Compound	Space group	Case	Method	Result
SnGeSi4N8	Pm	-	GFN1-xTB (tight binding)	V/N 11.8 Å3/atom
Ti4Si3Ge	P2/m	under biaxial strain of +1% in the (001) plane	DFT (PBE)	DOS near EF (about ±0.2 eV) 0.545 states/eV per atom; elastic strain energy 1.065 meV/atom; avg. in-plane stress (+ = tension) 1.540 GPa